Simulation summary

CrRuIrGa [F-43m], (110) surface, 6.3 Å film | r²SCAN (remark: not the ground state; doubtful) | magnetic moment per atom: 0.60 μB per atom
(1 0 1)-oriented Ti4NiZn surface [P4/mmm, no. 123], d_slab = 11.4 Å | r2SCAN+rVV10 | theoretical band-gap energy: 0.00 eV
W4CoCuAl10 [P4/mmm, no. 123], molybdenum atom occupying a tungsten lattice site (Mo_W) (next to 8 Al and 4 Co), 12.5% Mo doping | r²SCAN | a: 3.759 Å | cell length c: 16.38 Å | average distance from the dopant site to its 12 nearest neighbors: 2.697 Å | atomic volume change ΔΩ/Ω0: 0.072 %
V7Ru [I4/mmm, no. 139] | GGA-PBEsol | DOS near EF (about ±0.2 eV): 1.095 states/eV per atom | isotropic shear modulus μ (Hill approximation): 57.35 GPa | Hill-averaged Young's modulus: 158.3 GPa | C11: 291.9 GPa | C12: 207.2 GPa | C13: 160.5 GPa
(1 0 0)-oriented Sn2SiGe3 surface [I-4m2, no. 119], 6.3 Å thick hydrogen-passivated film | PET-OMat-S (machine-learned potential) | surface energy γ relative to the bulk crystal and gas-phase H2: 0.249 J/m2
rock salt MgSe [Fm-3m, no. 225] | r²SCAN | cell volume per atom: 20.5 Å3/atom
(10-10)-oriented NbCoP surface [P-62m, no. 189], d_slab = 20.8 Å | HSE | theoretical band-gap energy: 0.00 eV
LiMnO2 [Fddd, no. 70], magnesium atom occupying a lithium lattice site (Mg_Li), on 1 of 8 sublattice sites | r2SCAN+rVV10 (remark: doubtful) | theoretical largest eigenvalue gap in the neighborhood of the Fermi level: 0.443 eV
La8PtGe5 [I-4, no. 82], neutral lanthanum vacancy (V_La) (9-fold site), 28 atoms/cell | r²SCAN | theoretical energy gap between occupied and unoccupied states: 0.000 eV
Ca2Pt7GaP3 [I-4m2, no. 119], neutral oxygen in an interstitial position (O_i), 26 atoms/cell | r²SCAN | DOS near EF (about ±0.4 eV): 0.321 states/eV per atom
(0 1 0)-oriented Y3Pt2Si3 surface [Cmcm, no. 63], d_slab = 10.3 Å | r²SCAN | work function φ: 3.19 eV
wadsleyite (Mg2SiO4), sodium atom occupying a magnesium lattice site (Na_Mg) (site 1 of 3), on 1 of 8 sublattice sites | r²SCAN | substitution energy E_sub: 4.77 eV
TiMoGe4 [C2/m, no. 12], vanadium atom occupying a titanium lattice site, on 1 of 6 sublattice sites | optB88-vdW (remark: doubtful: it includes the strain energy of another functional's geometry) | substitution energy E_sub: 0.69 eV
Sr7Pd2Ag2 [Imm2, no. 44], neutral strontium vacancy (V_Sr) (next to 3 Ag and 2 Pd), 33 atoms/cell | HSE (remark: doubtful: a label or description may not fit the structure that was computed) | DOS near EF (about ±0.4 eV): 0.477 states/eV per atom
ZrTi3Nb3, slab model of the (001) surface, slab thickness of about 15 Å, indexed in the ordered cell, Zr atoms nearest the surface replaced with Sc | OFR2 | DOS near EF (about ±0.2 eV): 1.437 states/eV per atom
CrRh7 [Fm-3m], Mo substituting for Cr, 1 in 4 | GGA-PBEsol (remark: doubtful) | net spin magnetization integrated over the cell: 5.636 μ_B